| compound | symmetry | method | remark | result |
|---|---|---|---|---|
| TaV$_{3}$Nb$_{2}$Ru$_{2}$ | Fmmm | PET-OMAD-S (machine-learned potential) | - | shear modulus (VRH average) 79.29 GPa; aggregate Young's modulus Y (VRH) 211.0 GPa; ω$_{max}$(Γ) of the simulation cell 283.9 cm-1; mixing enthalpy with respect to P4/mmm Ta$_{2}$NbRu and P4/mmm V$_{2}$NbRu 35.10 meV atom⁻¹; Voigt-Reuss-Hill Poisson ratio ν$_{VRH}$ 0.331; longitudinal wave speed c$_{L}$ in a polycrystal 5.541 km s⁻¹ |
| SrPbCu$_{2}$As$_{2}$ | P-3m1 | HSE06 hybrid DFT | - | shear modulus (VRH average) 37.71 GPa; aggregate Young's modulus Y (VRH) 94.51 GPa; C$_{11}$ 133.0 GPa; C$_{12}$ 42.28 GPa; C$_{13}$ 38.24 GPa; C$_{33}$ 84.72 GPa |
| Sr2AlVO6 | Fm-3m | r2SCAN meta-GGA | - | shear modulus (VRH average) 124.5 GPa; aggregate Young's modulus Y (VRH) 306.8 GPa; Voigt-Reuss-Hill Poisson ratio ν$_{VRH}$ 0.232; longitudinal wave speed c$_{L}$ in a polycrystal 8.203 km s⁻¹; v$_{t}$ (polycrystal) 4.845 km s⁻¹ |
| Sc$_{2}$Fe$_{3}$Ir | R-3m | SevenNet-l3i5 (machine-learned potential) | - | shear modulus (VRH average) 55.38 GPa; aggregate Young's modulus Y (VRH) 146.0 GPa; C$_{11}$ 221.3 GPa; C$_{12}$ 109.4 GPa; C$_{13}$ 85.00 GPa; C$_{33}$ 205.9 GPa |
| Zr2NbMoN4 | Pmm2 | PET-OMat-S (machine-learned potential) | - | shear modulus (VRH average) 135.8 GPa; aggregate Young's modulus Y (VRH) 348.2 GPa; Voigt-Reuss-Hill Poisson ratio ν$_{VRH}$ 0.282; longitudinal wave speed c$_{L}$ in a polycrystal 7.537 km s⁻¹; v$_{t}$ (polycrystal) 4.151 km s⁻¹; Debye temperature from elastic constants 614.6 K |
| YZnCuSi2 | I-4m2 | PET-OMAD-S (machine-learned potential) | - | shear modulus (VRH average) 51.31 GPa; aggregate Young's modulus Y (VRH) 132.1 GPa; C$_{11}$ 179.9 GPa; C$_{12}$ 50.09 GPa; C$_{13}$ 73.74 GPa; C$_{33}$ 176.0 GPa |
| K$_{2}$MgCdSb$_{2}$ | P-4m2 | PET-OMAD-S (machine-learned potential) | - | shear modulus (VRH average) 14.01 GPa; aggregate Young's modulus Y (VRH) 34.99 GPa; C$_{11}$ 52.32 GPa; C$_{12}$ 9.60 GPa; C$_{13}$ 13.12 GPa; C$_{33}$ 35.16 GPa |
| VB$_{4}$ | Immm | PET-OMat-S (machine-learned potential) | - | shear modulus (VRH average) 238.2 GPa; aggregate Young's modulus Y (VRH) 542.3 GPa; Voigt-Reuss-Hill Poisson ratio ν$_{VRH}$ 0.138; longitudinal wave speed c$_{L}$ in a polycrystal 11.96 km s⁻¹; v$_{t}$ (polycrystal) 7.753 km s⁻¹; Debye temperature from elastic constants 1272 K |
| PbSn$_{3}$Te$_{2}$Se$_{2}$ | Cmmm | DFT (PBEsol) | - | shear modulus (VRH average) 28.70 GPa; aggregate Young's modulus Y (VRH) 72.31 GPa; ω$_{max}$(Γ) of the simulation cell 133.8 cm-1; Voigt-Reuss-Hill Poisson ratio ν$_{VRH}$ 0.260; longitudinal wave speed c$_{L}$ in a polycrystal 3.582 km s⁻¹; v$_{t}$ (polycrystal) 2.040 km s⁻¹ |
| LiClF$_{6}$ | R-3 | PET-MAD-S 1.6 (machine-learned potential) | doubtful: it relaxed to a cell whose proportions differ from the given one's by over 8% | shear modulus (VRH average) 6.72 GPa; aggregate Young's modulus Y (VRH) 17.18 GPa; C$_{11}$ 14.31 GPa; C$_{12}$ 5.38 GPa; C$_{13}$ 8.62 GPa; C$_{33}$ 70.99 GPa |
| Li$_{3}$Lu$_{2}$ScSe$_{6}$ | P-31m | MACE-MPA-0 (machine-learned potential) | - | shear modulus (VRH average) 25.17 GPa; aggregate Young's modulus Y (VRH) 63.17 GPa; C$_{11}$ 97.40 GPa; C$_{12}$ 29.29 GPa; C$_{13}$ 11.00 GPa; C$_{33}$ 91.29 GPa |
| La2Pb2S3OCl2 | Pm | SevenNet-0+D3(BJ) (machine-learned potential) | - | shear modulus (VRH average) 8.93 GPa; aggregate Young's modulus Y (VRH) 23.38 GPa; ω$_{max}$(Γ) of the simulation cell 425.4 cm-1; Voigt-Reuss-Hill Poisson ratio ν$_{VRH}$ 0.309; longitudinal wave speed c$_{L}$ in a polycrystal 2.553 km s⁻¹; v$_{t}$ (polycrystal) 1.341 km s⁻¹ |
| MgZnSn$_{2}$As$_{4}$ | I-4 | MACE-MPA-0 (machine-learned potential) | - | shear modulus (VRH average) 19.66 GPa; aggregate Young's modulus Y (VRH) 52.79 GPa; C$_{11}$ 72.96 GPa; C$_{12}$ 47.45 GPa; C$_{13}$ 47.48 GPa; C$_{33}$ 71.69 GPa |
| Li$_{6}$YLuAs$_{4}$ | C2/m | DFT (PBEsol) | - | shear modulus (VRH average) 49.80 GPa; aggregate Young's modulus Y (VRH) 116.4 GPa; ω$_{max}$(Γ) of the simulation cell 471.4 cm-1; mixing enthalpy with respect to P-3m1 Li$_{3}$YAs$_{2}$ and P-3m1 Li$_{3}$LuAs$_{2}$ 0.987 meV atom⁻¹; Voigt-Reuss-Hill Poisson ratio ν$_{VRH}$ 0.169; longitudinal wave speed c$_{L}$ in a polycrystal 4.989 km s⁻¹ |
| BaCuSn | P-6m2 | SevenNet-0 (machine-learned potential) | - | shear modulus (VRH average) 13.67 GPa; aggregate Young's modulus Y (VRH) 36.68 GPa; C$_{11}$ 61.87 GPa; C$_{12}$ 36.96 GPa; C$_{13}$ 26.52 GPa; C$_{33}$ 49.21 GPa |
| BaMg$_{2}$P$_{2}$ | Fddd | r2SCAN meta-GGA | - | shear modulus (VRH average) 22.50 GPa; aggregate Young's modulus Y (VRH) 59.24 GPa; Voigt-Reuss-Hill Poisson ratio ν$_{VRH}$ 0.317; longitudinal wave speed c$_{L}$ in a polycrystal 5.077 km s⁻¹; v$_{t}$ (polycrystal) 2.631 km s⁻¹ |
| Ba$_{3}$MgO$_{4}$ | Pm-3m | MACE-MPA-0 (machine-learned potential) | - | shear modulus (VRH average) 41.31 GPa; aggregate Young's modulus Y (VRH) 103.8 GPa; ω$_{max}$(Γ) of the simulation cell 287.7 cm-1; Voigt-Reuss-Hill Poisson ratio ν$_{VRH}$ 0.257; longitudinal wave speed c$_{L}$ in a polycrystal 4.898 km s⁻¹; v$_{t}$ (polycrystal) 2.802 km s⁻¹ |
| Y$_{4}$Pt$_{3}$Pd | P4/mmm | PET-OMat-S (machine-learned potential) | - | shear modulus (VRH average) 37.00 GPa; aggregate Young's modulus Y (VRH) 99.25 GPa; C$_{11}$ 152.6 GPa; C$_{12}$ 83.54 GPa; C$_{13}$ 76.76 GPa; C$_{33}$ 158.5 GPa |
| SrSe$_{3}$ | Pc | PET-OMAD-S (machine-learned potential) | - | shear modulus (VRH average) 11.17 GPa; aggregate Young's modulus Y (VRH) 29.80 GPa; Voigt-Reuss-Hill Poisson ratio ν$_{VRH}$ 0.333; longitudinal wave speed c$_{L}$ in a polycrystal 3.005 km s⁻¹; v$_{t}$ (polycrystal) 1.502 km s⁻¹; Debye temperature from elastic constants 166.8 K |
| BaSrSn$_{2}$Se$_{4}$ | P2/m | PET-OMat-S (machine-learned potential) | - | shear modulus (VRH average) 23.80 GPa; aggregate Young's modulus Y (VRH) 60.41 GPa; Voigt-Reuss-Hill Poisson ratio ν$_{VRH}$ 0.269; longitudinal wave speed c$_{L}$ in a polycrystal 3.829 km s⁻¹; v$_{t}$ (polycrystal) 2.153 km s⁻¹; Debye temperature from elastic constants 225.9 K |
| Mo$_{2}$IrNi | Pmmm | PET-OMAD-S (machine-learned potential) | - | shear modulus (VRH average) 124.8 GPa; aggregate Young's modulus Y (VRH) 325.5 GPa; Voigt-Reuss-Hill Poisson ratio ν$_{VRH}$ 0.305; longitudinal wave speed c$_{L}$ in a polycrystal 5.757 km s⁻¹; v$_{t}$ (polycrystal) 3.051 km s⁻¹; Debye temperature from elastic constants 424.1 K |
| ScNbO$_{4}$ | Pnc2 | SevenNet-0 (machine-learned potential) | - | shear modulus (VRH average) 58.00 GPa; aggregate Young's modulus Y (VRH) 154.2 GPa; Voigt-Reuss-Hill Poisson ratio ν$_{VRH}$ 0.329; longitudinal wave speed c$_{L}$ in a polycrystal 7.031 km s⁻¹; v$_{t}$ (polycrystal) 3.550 km s⁻¹; Debye temperature from elastic constants 515.6 K |
| ScNb$_{2}$Mg | P4/mmm | PET-OMat-S (machine-learned potential) | - | shear modulus (VRH average) 23.00 GPa; aggregate Young's modulus Y (VRH) 63.79 GPa; C$_{11}$ 107.5 GPa; C$_{12}$ 105.6 GPa; C$_{13}$ 75.03 GPa; C$_{33}$ 121.0 GPa |
| Sn$_{2}$CSi$_{5}$ | P-42m | SevenNet-0 (machine-learned potential) | - | shear modulus (VRH average) 24.91 GPa; aggregate Young's modulus Y (VRH) 67.27 GPa; C$_{11}$ 98.46 GPa; C$_{12}$ 63.90 GPa; C$_{13}$ 62.33 GPa; C$_{33}$ 99.79 GPa |
| TiInSi | Cmcm | PET-OMAD-S (machine-learned potential) | - | shear modulus (VRH average) 53.61 GPa; aggregate Young's modulus Y (VRH) 137.9 GPa; Voigt-Reuss-Hill Poisson ratio ν$_{VRH}$ 0.286; longitudinal wave speed c$_{L}$ in a polycrystal 5.375 km s⁻¹; v$_{t}$ (polycrystal) 2.942 km s⁻¹; Debye temperature from elastic constants 379.5 K |
| Al$_{5}$InSbAs$_{5}$ | Cm | MACE-MPA-0 (machine-learned potential) | - | shear modulus (VRH average) 18.80 GPa; aggregate Young's modulus Y (VRH) 50.32 GPa; ω$_{max}$(Γ) of the simulation cell 317.0 cm-1; mixing enthalpy with respect to Cm In$_{6}$SbAs$_{5}$ and Cm Al$_{6}$SbAs$_{5}$ 19.95 meV atom⁻¹; Voigt-Reuss-Hill Poisson ratio ν$_{VRH}$ 0.338; empirically predicted hardness H$_{V}$ 2.839 GPa |
| Ta3W6NbMo2 | Immm | PET-OMat-S (machine-learned potential) | - | shear modulus (VRH average) 94.90 GPa; aggregate Young's modulus Y (VRH) 252.8 GPa; ω$_{max}$(Γ) of the simulation cell 248.3 cm-1; mixing enthalpy with respect to Immm TaW$_{2}$Mo and Immm TaW$_{2}$Nb -4.202 meV atom⁻¹; Voigt-Reuss-Hill Poisson ratio ν$_{VRH}$ 0.332; longitudinal wave speed c$_{L}$ in a polycrystal 4.857 km s⁻¹ |
| HfHgCu$_{4}$ | F-43m | MACE-MPA-0 (machine-learned potential) | - | shear modulus (VRH average) 55.24 GPa; aggregate Young's modulus Y (VRH) 145.3 GPa; C$_{11}$ 190.3 GPa; C$_{12}$ 100.9 GPa; C$_{44}$ 63.62 GPa; Voigt-Reuss-Hill Poisson ratio ν$_{VRH}$ 0.315 |
| orthorhombic BaSrRh₂Co₂As₄ | C222 | PET-OMat-S (machine-learned potential) | - | shear modulus (VRH average) 27.47 GPa; aggregate Young's modulus Y (VRH) 72.77 GPa; ω$_{max}$(Γ) of the simulation cell 258.6 cm-1; mixing enthalpy with respect to I-4m2 SrRhCoAs$_{2}$ and I-4m2 BaRhCoAs$_{2}$ 6.680 meV atom⁻¹; Voigt-Reuss-Hill Poisson ratio ν$_{VRH}$ 0.325; longitudinal wave speed c$_{L}$ in a polycrystal 3.900 km s⁻¹ |
| GaGeSb | R-3m | PET-OMAD-S (machine-learned potential) | - | shear modulus (VRH average) 24.01 GPa; aggregate Young's modulus Y (VRH) 62.06 GPa; C$_{11}$ 82.44 GPa; C$_{12}$ 33.76 GPa; C$_{13}$ 29.98 GPa; C$_{33}$ 96.08 GPa |
| Rh$_{2}$Pd$_{3}$ | I4/mmm | PET-OMat-S (machine-learned potential) | - | shear modulus (VRH average) 72.17 GPa; aggregate Young's modulus Y (VRH) 191.8 GPa; C$_{11}$ 291.7 GPa; C$_{12}$ 113.8 GPa; C$_{13}$ 158.0 GPa; C$_{33}$ 237.4 GPa |
| Cd5SSe2Te2 | R3m | PET-OMAD-S+D3(BJ) (machine-learned potential) | - | shear modulus (VRH average) 13.44 GPa; aggregate Young's modulus Y (VRH) 37.11 GPa; C$_{11}$ 75.15 GPa; C$_{12}$ 42.11 GPa; C$_{13}$ 37.53 GPa; C$_{33}$ 82.83 GPa |